First-principles data

We ran PBEsol on ordered Sr$_{0.8}$Ba$_{0.2}$S (I4/mmm) and found that its lowest zone-centre optic mode frequency (negative when imaginary) is 46.41 cm^-1, its average electronic part of the relative permittivity is 4.884, its directionally averaged long-wavelength refractive index is 2.210 and its optical anisotropy Δn (n$_{e}$ − n$_{o}$) is -0.002.
We ran PET-OMAD-S (machine-learned potential) on In$_{7}$N$_{3}$Sb$_{4}$ (R3) (pressure: 2 GPa) (remark: without LO-TO splitting) and found that its ω$_{max}$(Γ) is 503 cm^-1.
When AgZnSn (P6$_{3}$mc) is calculated with HSE06, the calculated VBM–CBM gap is 0.00 eV.
We ran r2SCAN+rVV10 on LaSbS$_{2}$F$_{2}$ (Pmn2$_{1}$) and found that its m$_{e}$* is 0.60 m₀.
When WCo$_{4}$Al$_{3}$ (I4/mmm) is calculated with r2SCAN+rVV10, the V/N is 12.0 Å³ per atom.
We ran HSE06 on Ti3RhAl3Sn2 (P-62m) (remark: doubtful: it includes the strain energy of another functional's geometry) and found that its E$_{form}$ is -0.43 eV per atom.
We ran r²SCAN on MgPt$_{3}$O$_{6}$ (Cmmm) and found that its a is 7.102 angstrom, its lattice parameter b is 9.922 angstrom, its cell parameter along the c axis is 3.196 angstrom, its D$_{calc}$ is 10.41 g/cm3 and its mean nearest-neighbor separation is 2.017 angstrom.
We ran PET-OMAD-S (machine-learned potential) on HfSn$_{2}$PtS$_{8}$ (C2/m) (+1.5% isotropic strain within the (100) plane) and found that its lowest zone-centre optic mode frequency (negative when imaginary) is -38.29 cm^-1.